C interstitial at the Σ3(111)[11̄0] symmetric tilt boundary in CaF2-type NiSi₂, most stable solute configuration, Γ = 1/0.88 atoms/nm² by r²SCAN => Bader charge of the C solute -1.95 e, Voronoi volume of the C solute 12.3 Å³